Computed values

We ran r2SCAN+rVV10 (on a learned potential's structures, which DFT didn't relax again where its forces were small, with any size correction from that potential's own relaxations) on YSn2O3Cl (space group P4/nmm) and found that its activation energy for oxygen migration by the vacancy mechanism along the most favourable path is 0.36 eV.